Task: estimate the r2SCAN result for an In atom (bonded to 6 O; 3.00 Å from the defect) at interstitial H (charge -1; as a hydroxyl; nearest metals In at 2.4 Å, Zn at 2.5 Å, Zn at 2.6 Å, Zn at 2.8 Å and Zn at 2.9 Å) in amorphous In-Zn-O with In:Zn = 1:3 (remark: not checked against measurements; a learned potential made the glass; it may ionize in a larger cell; metals trap two of the electrons, and in HSE06 such forms are almost never as stable as charge +1; includes a lasting rearrangement of the glass; without the cell's charged background, about 0.2 eV higher per unit of positive charge; with the core hole its sign may differ).
Answer: initial-state In 1s binding-energy shift (relative to its element's mean in the defect-free film) 0.56 eV and initial-state In 1s binding-energy shift (relative to the same atom without the defect) 0.21 eV

Task: estimate the ωB97M-V/SMD//B3LYP-D4 with 12 explicit outer waters result for the aqueous equilibrium [NbO(O2)2(H2O)2]⁻ ⇌ [NbO(O2)2(OH)]²⁻ + H2O + H⁺ (ligand, in any protonation state: peroxide) (remark: this method missed its lab check; the method's mean absolute error on like measurements is 1.6 log units).
Answer: pKa at 25 °C 6.0 and standard Gibbs energy of reaction at 25 °C 34.4 kJ/mol